Computed values

Q: What does r²SCAN+rVV10 give for BaMnCuP₂ (I-4m2)?
A: The area-weighted mean surface energy from the Wulff construction is 0.88 J m⁻², the flatness of the Wulff construction is 1.33, the elongation of the Wulff shape is 1, the equilibrium morphology sphericity is 0.90 and the E_form (5 nm NP) is -0.713 eV/atom.